First-principles data

formula  symmetry  case  method  remark  transition level above the valence band top at a hydrostatic volume change of -1.5% (+2/0) [eV]  transition level above the valence band top at a hydrostatic volume change of +1.5% (+2/0) [eV]  transition level above the valence band top at -2% biaxial strain in the (001) plane (+2/0) [eV]  transition level above the valence band top at +2% biaxial strain in the (001) plane (+2/0) [eV]  transition level above the valence band top at -1% strain under uniaxial stress along [100] in the most favourable orientation (+2/0) [eV]  transition level above the valence band top at +1% strain under uniaxial stress along [100] in the most favourable orientation (+2/0) [eV]
4H-SiC  P63mc  B on C's site next to F on C's site, in its lowest form at each charge  HSE06 hybrid DFT  its two charges lie on unlike sites or axes; not checked against measurements  1.448  1.457  1.233  1.463  1.289  1.401